[r2SCAN-D4//ωB97X-D3(BJ)] gas-phase dissociative ionization e⁻ + Sn(iPr)(NMe2)3 → Sn(iPr)(NMe2)2 + NMe2⁺ (rearranged) + 2 e⁻ (remark: not checked against measurements): thermochemical threshold energy at 0 K = 8.05 eV
[LDA + Kubo-Greenwood on PBEsol geometries] dinickel silicide in Pnma, Si lattice sites left vacant at random, 12.0 defects per 100 total sites or 36% of Si sites, initial moments parallel, no phonons, isotropic average, spin-up and spin-down conductivities summed (remark: spin mixing could raise it; the lattice partly rebuilt itself on relaxing; not fully relaxed): residual resistivity = 101 μΩ cm, residual resistivity per defect concentration = 8.4 μΩ cm per % of sites
[DD-r2SCAN] alpha-quartz SiO2 in P3221, S on O's site next to Zr on Si's site, net spin 0 μB at charge 0 and 1 μB at charge -1: transition level above valence band (0/-1) = 8.70 eV, transition level below conduction band (0/-1) = 1.88 eV
[r2SCAN on r2SCAN+rVV10 geometries] La2Si2O7 in the amorphous state, one Kr atom (remark: not checked against measurements; a learned potential made the glass; in some cells counted from a lower form of the glass): solution energy at the lowest site (from the free gas, negative if bound, median over 5 cells) = 0.75 eV
[r²SCAN] tantalum nitride in P-62m, ε phase, (01-10)[0001] shear, other stress components relaxed (remark: past the first instability in r2SCAN): lowest phonon frequency (over a small supercell's wavevectors without the translations, negative if imaginary, at 21% shear strain) = 0.78 THz
[GGA-PBEsol] GB diffusion of Ti in the Σ5 (210)[001] symmetric tilt GB of fcc Ir (remark: the same calculation in r2SCAN missed its lab check): activation energy including any defect formation (along [001]) = 3.11 eV, activation energy including any defect formation (along [1-20]) = 3.30 eV, activation energy in the easiest direction minus the bulk's = -1.68 eV, activation energy in the easiest direction minus the bulk's, plus the segregation energy = -1.80 eV
[r2SCAN+rVV10] adsorbate-free TiN(100), reaction Ta(NtBu)(NEt2)3 → Ta(NtBu)(NEt2)2* + NEt2* (dissociative adsorption), slab model with a 1.16 nm² lateral cell (remark: crowded by its periodic images): zero-point correction to the activation barrier (from the adsorbed state) = -0.04 eV, zero-point correction to the transition-state energy (relative to the separated reactants) = -0.04 eV
[HISS] HfZrO4 in Pc, W on Hf's site next to interstitial H, net spin 1 μB at charge +2 and 2 μB at charge +1, in a metastable form at charge +2 (remark: the pair isn't bound at some charges; the host also self-traps holes; from an extrapolated curve; such barriers missed their lab check, and real ones can be far lower): classical capture barrier from the configuration-coordinate curves (hole capture at charge +1) = 1.66 eV
[HSE06 ΔSCF on r2SCAN+rVV10 geometries] hydroxylated monoclinic HfO2(-111), with 2.3 terminal OH and 2.3 bridging OH per nm², surface O atom (bonded to Hf, and to Co of the adsorbate; accepting an H bond from O; 0.1 Å below the adsorbate-free surface's top heavy atom) beside the adsorbed product of the step O-H* + CoCp2 → O-Co(C5H5)* + CpH, coverage 0.76 per nm² (remark: its lab check passed, but had no case like this; the product may have lower forms; less sure, as electrons probably drifted into a level that the hole pulls down): core-level O 1s binding energy (from the vacuum level of the adsorbate-free surface, calibrated to one measured line) = 533.94 eV, core-level O 1s binding-energy shift (relative to the substrate's own line) = -1.26 eV
[r²SCAN] non-crystalline In-Ga oxide of metal composition In:Ga = 1:1, Ga atom (bonded to 4 O; 3.55 Å from the defect) at an O vacancy holding one H (charge +1; as H on metal; the missing O was bonded to 1 In and 2 Ga; nearest metals Ga at 1.9 Å, Ga at 1.9 Å, In at 2.4 Å, In at 3.4 Å and Ga at 3.5 Å) (remark: not checked against measurements; a learned potential made the glass; without the cell's charged background, about 0.2 eV higher per unit of positive charge; with the core hole its sign may differ): initial-state Ga 1s binding-energy shift (relative to its element's mean in the defect-free film) = 0.47 eV, initial-state Ga 1s binding-energy shift (relative to the same atom without the defect) = 0.04 eV
[r²SCAN] amorphous indium gallium zinc oxide with an atomic ratio of In:Ga:Zn = 1:4:1, Ga atom (bonded to 4 O; 3.29 Å from the defect) at interstitial H (charge +1; as a hydroxyl; nearest metals Ga at 2.3 Å, Ga at 2.6 Å, In at 2.7 Å, Zn at 3.0 Å and Ga at 3.2 Å) (remark: not checked against measurements; a learned potential made the glass; without the cell's charged background, about 0.2 eV higher per unit of positive charge; with the core hole its sign may differ): initial-state Ga 1s binding-energy shift (relative to its element's mean in the defect-free film) = 0.19 eV, initial-state Ga 1s binding-energy shift (relative to the same atom without the defect) = 0.16 eV
[r2SCAN+rVV10] shorted parallel-plate capacitor made of (0001)-oriented WZ Zn0.67Mg0.33O and (001)-oriented, aluminum-terminated IrAl electrodes, 8 cation planes thick, ordered alloy with zigzag chains of the rarer cation, CsCl-type IrAl strained to fit the film, single domain, at the interface that the polarization points away from (remark: not checked against measurements; the electrode is strained by up to 6.2%; an interface reacted): areal density of contacts from the film's Mg to the electrode's Al = 7.3 per nm², shortest length of contacts from the film's Mg to the electrode's Al = 3.02 Å, mean length of contacts from the film's Mg to the electrode's Al = 3.08 Å
[r2SCAN+rVV10 with HSE06 band edges] MgZnSe2 in P-4m2, Ta on Zn's site, an ordered alloy: highest stable charge = 3 e
[GGA-PBEsol] Co substituting for Mo at the coincidence interface of tetragonal MoSi2(110) with β-Si3N4(0001), one solute per 0.53 nm² of interface, lattice-matched at 3:1 surface cells with a 29.9° twist, mismatch strain of 3.1% and 2.8% taken up by Si3N4 (remark: the same calculation in r2SCAN missed its lab check; an idealized interface, with no sites tried inside the Si3N4; the fracture surfaces are metastable): Rice-Wang change in the work of separation per solute atom (negative if embrittling) (solute on the MoSi2 fracture surface) = 0.48 eV
[BEEF-vdW on rev-vdW-DF2 geometries] bare (110) surface of RuAl, ordered monolayer of the thiol C12H23F3S (R-SH → RS* + ½ H2, R = 12,12,12-trifluorododecyl), molecular coverage 3.99 nm⁻², 1 per periodic cell (remark: this kind of calculation missed its lab check; r2SCAN+rVV10's magnetism here may be an artefact; such changes were mostly too negative): change in work function on coating = 0.10 eV
[a collision-limit estimate on r2SCAN-D4//PBE0-D3(BJ)] the gas-phase reaction YCl3(py) → YCl3 + pyridine, py: pyridine (remark: not checked against measurements): log10 of an upper bound on the high-pressure rate constant in s⁻¹ (200 °C) = 0.9
[HSE] cubic zinc selenide, Si dopant on a Zn site, net charge +2 e: on-site force constant of Si (in any direction) = 14.0 eV/Å²
[HISS] V_O–H complex, with one H inside the vacancy, in a-InGaSnZnO (In:Ga:Sn:Zn = 2:1:1:2), site mean (remark: a learned potential made the glass; not checked against measurements; some of its traps are shallow in r2SCAN, and may ionise in a larger cell; at some sites another trap is over 1 eV lower): transition level below conduction band (+1/-1) = -0.51 eV, transition level below conduction band (+1/-1, after any downhill hop at each charge) = -0.55 eV
[r²SCAN] GaAs (space group F-43m) doped with 6.9×10²⁰ cm⁻³ Zr occupying 3.12% of the Ga sublattice, periodic dopants in the neutral charge state, lattice vectors of the r2SCAN-relaxed undoped host, spin-orbit effects omitted (remark: not checked against measurements): energy of the conduction valley at L relative to the band edge (undoped host) = 0.409 eV, change on doping in the energy of the conduction valley at L relative to the band edge = -0.006 eV
[r2SCAN + harmonic transition-state theory] vanadium aluminum carbide in P6_3/mmc, Cl interstitial migration, along the fastest axis, parallel to the (001) plane, HCl and H2 partial pressures of 1 bar each, dilute-solution approximation, compound formation neglected (remark: not checked against measurements; one saddle of the network is mostly a move of host atoms, with an assumed prefactor): log10 of the permeability in atoms/(m s) (100 °C) = -65.6, log10 of the permeability in atoms/(m s) (400 °C) = -28.9, log10 of the permeability in atoms/(m s) (800 °C) = -11.7
[G0W0@ωB97X-D3(BJ)//ωB97X-D3(BJ)] gaseous ZnMe(SiH3), name: methyl(silyl)zinc (remark: not checked against measurements): binding energy of occupied level 2 (counted from the highest, with levels of like energy grouped) = 11.5 eV, binding energy of occupied level 3 (counted from the highest, with levels of like energy grouped) = 12.2 eV, binding energy of occupied level 4 (counted from the highest, with levels of like energy grouped) = 13.6 eV, binding energy of occupied level 5 (counted from the highest, with levels of like energy grouped) = 16.6 eV, binding energy of occupied level 6 (counted from the highest, with levels of like energy grouped) = 17.0 eV, binding energy of occupied level 7 (counted from the highest, with levels of like energy grouped) = 17.7 eV
[rev-vdW-DF2] cyclo[CCHCHCHCCHCHCH] adsorbed on Rh(100) (remark: this method missed its lab check): formation energy (against CH4(g) and H2(g)) = 7.32 eV
[PBE0-D3(BJ)//ωB97X-D3(BJ)] the gas-phase addition WO2Cl2 + GeH4 → W(GeH3O)(OH)Cl2 (remark: not checked against measurements; strong spin-orbit coupling is left out): reaction enthalpy at 298 K = 68.1 kJ/mol
[r2SCAN-D4/SMD//B3LYP-D4 with 12 explicit outer waters] the aqueous equilibrium [Pb(HO2)(H2O2)(OH)(H2O)] + HO2⁻ ⇌ [Pb(HO2)3]⁻ + 2 H2O, ligand, in any protonation state: peroxide (remark: the same calculation in ωB97M-V/SMD missed its lab check; the method's mean absolute error on like measurements is 2.9 log units): log10 of the binding constant at 25 °C = 1.6
[dielectric-dependent r2SCAN hybrid on r2SCAN geometries] zinc sulfide in F-43m, Li replacing Zn at a full screw dislocation, Burgers vector 1/2⟨110⟩, line along ⟨110⟩, core structure: shuffle set, in the middle of a six-membered ring, one defect per 15.2 Å of line (remark: the same calculation in r2SCAN missed its lab check in Si): binding energy to the dislocation (positive if they attract, charge -1) = 0.47 eV
[r²SCAN] rutile GeO2 in P42/mnm, N on O's site next to interstitial H, charge 0, Cs symmetry, local vibrational mode: the highest of 3, mainly a stretch of N-H: harmonic wavenumber = 3409 cm-1, harmonic wavenumber (D in place of the defect's H) = 2486 cm-1, harmonic wavenumber (¹⁵N in place of ¹⁴N at the defect's N) = 3402 cm-1
[HSE06 ΔSCF on r2SCAN+rVV10 geometries] clean anatase-TiO2(101) slab, surface Ti atom (bonded to 5 O, and to O of the adsorbate; 0.8 Å below the adsorbate-free surface's top heavy atom; one of 2 alike) beside intact adsorbed RuO4, surface coverage 0.86 nm⁻² (remark: its lab check passed, but had no case like this; its calibration, in a metal, may not carry over; less sure for a transition metal in a compound): core-level Ti 2p3/2 binding energy (from the vacuum level of the adsorbate-free surface, calibrated to one measured line) = 463.54 eV
[r2SCAN+rVV10//rev-vdW-DF2] *Si2H6 + *Br → *SiH3SiH2 + *HBr on ScSi(010) (Sc/Si-terminated, cell axes c < a < b) (remark: the same calculation in rev-vdW-DF2 missed its lab check; no saddle, and the path may rise further): energy of the proposed path's top above the separately adsorbed reactants = 3.25 eV
[r2SCAN on HSE06 geometries] 4H-silicon carbide, pair made of a Mg dopant on a Si site and a B dopant on a Si site, 4H polytype, charge 0, spin 3/2, on the quasi-cubic site of Si and the quasi-cubic site of Si, about C1 symmetry, nucleus: C with 1 B at 1.67 Å, 2 Si at 1.88 to 1.89 Å and 1 Mg at 2.12 Å, with the most spin (remark: the ground state is unsure): net spin on the atom (in its Voronoi cell) = 0.551 electrons
[r²SCAN] ruthenium in P6_3/mmc, Al_Ru–S_Ru defect pair, separated by 3.02 Å, their lattice sites by 2.65 Å, 2 host atoms adjacent to both, 96-site supercell (remark: this method missed its lab check on indium's pairs in Cu and Ag; the interaction reaches far, so further shells and periodic images may matter): binding energy (positive if they attract) = 0.297 eV
[B3LYP-D4/C-PCM] intermediate in the aqueous cleavage of the Si-O bond of Si(OH)-O at a corner of the cube Si8O12, whose other corners bear H (a cluster model of SiO2) by water (helped by H3PO4), 3 further explicit waters, etchant at 1 mol/L, associative path; at this point: adduct: Si-O distance (bond to the leaving group) = 1.808 Å
[HSE06 ΔSCF on r2SCAN geometries] amorphous indium gallium zinc oxide with an atomic ratio of In:Ga:Zn = 1:3:2, Ga atom (neighbours O at 1.82, 1.84, 1.87 and 1.89 Å; nearest metal Zn at 2.81 Å; 2.32 Å from the defect) at interstitial H (charge +1; as a hydroxyl; nearest metals Ga at 2.3 Å, Zn at 2.4 Å, Zn at 2.4 Å, Ga at 2.7 Å and Zn at 2.7 Å) (remark: not checked against measurements; a learned potential made the glass; without the cell's charged background, about 0.2 eV higher per unit of positive charge): core-level Ga 2p binding-energy shift (relative to its element's mean in the defect-free film) = -0.04 eV